Calculated properties

TASK run on AlPO4 (space group P6222) (remark: doubtful) finished: hole effective mass (harmonic mean over directions) = 3.679 mₑ
SG4 run on La3Y2LuO9 (space group P3m1), -2.25% biaxial strain in the (10-10) plane (remark: doubtful) finished: hole effective mass (harmonic mean over directions) = 3.756 mₑ
HSE06+D3(BJ) run on C6H5FN2 (space group P-1) (remark: doubtful) finished: hole effective mass (harmonic mean over directions) = 3.933 mₑ
r2SCAN meta-GGA run on Na2CuCl3 (space group I4/mmm) (remark: doubtful) finished: hole effective mass (harmonic mean over directions) = 1.394 mₑ